First-principles data

Crystal & Case & Method & Remark & Core-level C 1s binding energy (from the vacuum level of the adsorbate-free surface, calibrated to one measured line) [eV] \\
\hline
SiO$_{2}$(101) (α-cristobalite, single SiOH: 4.9 nm⁻²) & C atom (in a molecule with no bond to the surface; bonded to H and 2 C) of intact adsorbed 2,2,6,6-tetramethyl-3,5-heptanedione (enol), coverage 0.61 per nm² & PBEsol ΔSCF on r2SCAN+rVV10 geometries & its lab check passed, but had no case like this & 290.27 \\